DFT results

* hexagonal lanthanum sesquioxide (P-3m1), Hf–Hf complex (HfLa–HfLa), charge +1, spin 1/2, about C1 symmetry, nucleus: Hf with 6 O at 2.10 to 2.15 Å, part of the defect, 3.96 Å from the atom with the most spin: hybrid DFT (HSE06) (remark: this charge is never the stable one) spin density integrated over the atom's Voronoi cell 0.005 electrons, atomic d spin population ρd (PAW sphere) 0.003 electrons